Calculated properties

Compound, Case, Functional, Static permittivity, experiment
orthorhombic perovskite BaTiO₃, -2.4% biaxial strain in the (001) plane, PBEsol, 46.2, "unstrained BaTiO3 (orthorhombic, Amm2): static permittivity = 800 (213 to 268 K, approximate, below 1e8 Hz)"